DFT results

PET-OMat-S (machine-learned potential) gives monoclinic ordered PbSi$_{0.5}$Ge$_{1.5}$ (space group #8) a frequency of the lowest Γ-point optical mode (negative values denote imaginary frequencies) of 37.08 cm-1.

Stillinger-Weber (force field) predicts that tetragonal ordered Cd$_{0.5}$Hg$_{0.5}$Te (space group #115) (at a pressure of 2 GPa) has a frequency of the lowest Γ-point optical mode (negative values denote imaginary frequencies) of 64.16 cm-1.

SevenNet-l3i5 (machine-learned potential) gives monoclinic GaScO$_3$ (space group #12) a frequency of the lowest Γ-point optical mode (negative values denote imaginary frequencies) of -36.07 cm-1.

MACE-MPA-0 (machine-learned potential) predicts that monoclinic InSc$_5$N$_6$ (space group #10) (uniaxial [010] strain of +2%) has a frequency of the lowest Γ-point optical mode (negative values denote imaginary frequencies) of 114.3 cm-1.

PET-MAD-S 1.6 (machine-learned potential) gives a free-standing 2D crystal of As$_2$Se$_3$ (uniaxial strain of -1.6% parallel to the shortest primitive vector) (remark: doubtful: it relaxed to a cell whose proportions differ from the given one's by over 8%) a frequency of the lowest Γ-point optical mode (negative values denote imaginary frequencies) of 22.81 cm-1.

vdW-DF-C09 predicts that tetragonal V$_2$CN (space group #123) has a frequency of the lowest Γ-point optical mode (negative values denote imaginary frequencies) of 199.5 cm-1.

PET-MAD-S 1.6 (machine-learned potential) predicts that monoclinic ordered Sn$_{2.5}$Ge$_{1.5}$C (space group #8) has a frequency of the lowest Γ-point optical mode (negative values denote imaginary frequencies) of 39.79 cm-1.

DFT (PBEsol) predicts that orthorhombic ZnAgPt$_2$ (space group #47) (+2% biaxial strain in (100), no Poisson relaxation) has a frequency of the lowest Γ-point optical mode (negative values denote imaginary frequencies) of 67.61 cm-1.

PBE+D3(BJ) gives hexagonal GaTe a frequency of the lowest Γ-point optical mode (negative values denote imaginary frequencies) of 19.16 cm-1.

DFT (PBEsol) gives vacancy-ordered double perovskite TiRb$_2$Cl$_6$ (space group #225) (fixed K$_2$TiCl$_6$ cell) a frequency of the lowest Γ-point optical mode (negative values denote imaginary frequencies) of 49.72 cm-1, an orientationally averaged electronic relative permittivity ε$_r$,∞ of 3.651, an orientationally averaged refractive index in the long-wavelength limit of 1.911 and a linear birefringence (e-ray index minus o-ray index) of 0.000.

Stillinger-Weber (force field) predicts that trigonal Cd$_3$HgS$_2$Se$_2$ (space group #156) ((0001) in-plane biaxial strain of +2%) has a frequency of the lowest Γ-point optical mode (negative values denote imaginary frequencies) of 46.13 cm-1.

DFT (PBE) predicts that trigonal Zn$_4$Hg$_4$S$_7$Se (space group #156) (-4.5% [0001] uniaxial strain, lateral dimensions fixed) has a frequency of the lowest Γ-point optical mode (negative values denote imaginary frequencies) of 12.76 cm-1.

DFT (PBE) gives orthorhombic HfSrO$_3$ (space group #74) a frequency of the lowest Γ-point optical mode (negative values denote imaginary frequencies) of 72.51 cm-1, an orientationally averaged electronic relative permittivity ε$_r$,∞ of 4.361 and an orientationally averaged refractive index in the long-wavelength limit of 2.088.

DFT (PBE) gives orthorhombic AlIn$_2$AsSb$_2$ (space group #44) ((001) in-plane biaxial strain of -3%) a frequency of the lowest Γ-point optical mode (negative values denote imaginary frequencies) of 34.59 cm-1.

MACE-MPA-0 (machine-learned potential) predicts that WO3 (space group Pm-3m) (-2% uniaxial strain along [110]) has a frequency of the lowest Γ-point optical mode (negative values denote imaginary frequencies) of -110.9 cm-1.

MACE-MPA-0 (machine-learned potential) gives orthorhombic Cu$_2$Ag$_2$Cl$_3$Br (space group #25) a frequency of the lowest Γ-point optical mode (negative values denote imaginary frequencies) of -89.80 cm-1.

PET-OMat-S (machine-learned potential) predicts that monoclinic AlIn$_7$As$_6$Sb$_2$ (space group #6) has a frequency of the lowest Γ-point optical mode (negative values denote imaginary frequencies) of 28.55 cm-1.

MACE-MPA-0 (machine-learned potential) predicts that orthorhombic Hf$_2$YKS$_6$ (space group #38) has a frequency of the lowest Γ-point optical mode (negative values denote imaginary frequencies) of -67.37 cm-1.

DFT (PBE) predicts that trigonal ZnCd$_3$Se$_2$Te$_2$ (space group #156) has a frequency of the lowest Γ-point optical mode (negative values denote imaginary frequencies) of 23.84 cm-1.

DFT (PBEsol) gives GeSi7 (space group Amm2) a frequency of the lowest Γ-point optical mode (negative values denote imaginary frequencies) of 86.72 cm-1.

SevenNet-0+D3(BJ) (machine-learned potential) predicts that tetragonal GeO$_2$ (space group #141) has a frequency of the lowest Γ-point optical mode (negative values denote imaginary frequencies) of 187.6 cm-1.

DFT (PBEsol) gives cubic NbLi$_3$S$_4$ (space group #215) ((001) in-plane biaxial strain of +2.25%) a frequency of the lowest Γ-point optical mode (negative values denote imaginary frequencies) of 88.43 cm-1.

DFT (PBEsol) gives tetragonal Al$_2$CuRh (space group #123) ((001) in-plane biaxial strain of -1%) a frequency of the lowest Γ-point optical mode (negative values denote imaginary frequencies) of 132.6 cm-1.

r2SCAN meta-GGA predicts that orthorhombic BiNb$_2$TaO$_{10}$ (space group #38) has a frequency of the lowest Γ-point optical mode (negative values denote imaginary frequencies) of 41.81 cm-1.

PET-OMat-S (machine-learned potential) gives orthorhombic Al$_5$Ni$_3$CoRu (space group #38) a frequency of the lowest Γ-point optical mode (negative values denote imaginary frequencies) of 82.55 cm-1.

DFT (PBE) predicts that ferroelectric LiNbO3 (space group R3c) (-0.5% uniaxial strain along [11-20]) has a frequency of the lowest Γ-point optical mode (negative values denote imaginary frequencies) of 143.3 cm-1.

MACE-MPA-0 (machine-learned potential) gives Ge3Hf3N8 (space group Pm) a frequency of the lowest Γ-point optical mode (negative values denote imaginary frequencies) of 59.21 cm-1.

DFT (PBEsol) gives hexagonal ordered W$_{0.125}$Mo$_{0.875}$N (space group #187) a frequency of the lowest Γ-point optical mode (negative values denote imaginary frequencies) of 65.14 cm-1.

PBE+D3(BJ) predicts that orthorhombic AlCuF$_4$ (space group #65) (at a pressure of 0.5 GPa) has a frequency of the lowest Γ-point optical mode (negative values denote imaginary frequencies) of -37.51 cm-1.

EAM (force field) predicts that trigonal PtCo$_2$Fe$_3$ (space group #164) has a frequency of the lowest Γ-point optical mode (negative values denote imaginary frequencies) of 120.9 cm-1.

PET-MAD-S 1.6 (machine-learned potential) gives orthorhombic ordered Ta$_{0.75}$Nb$_{0.25}$C (space group #65) a frequency of the lowest Γ-point optical mode (negative values denote imaginary frequencies) of -28.48 cm-1.

PET-MAD-S 1.6 (machine-learned potential) gives tetragonal CaSrPBr (space group #123) a frequency of the lowest Γ-point optical mode (negative values denote imaginary frequencies) of 74.45 cm-1.